amorphous InGaZnO4 of low density (5.24 g/cm³), O atom (neighbours Ga at 1.85 Å (which has 4 O), Zn at 1.98 Å (4 O), Zn at 2.00 Å (4 O), Zn at 2.29 Å (4 O); 2.15 Å from the defect) at an O vacancy (charge +2; the missing O was bonded to 1 Ga and 2 Zn; nearest metals Zn at 1.9 Å, Zn at 2.0 Å, Ga at 2.2 Å, Zn at 3.3 Å and Ga at 3.5 Å), 1 eV broadening, energy scale calibrated to ZnO's measured peak
functional: LAK with a full core hole on r2SCAN geometries
remark: not checked against measurements; a learned potential made the glass
O K-edge XANES peak height (absolute cross section, peak 1 of 2): 1.21 Mb
absolute height of the 2nd of 2 peaks in the oxygen K-edge absorption spectrum: 0.47 Mb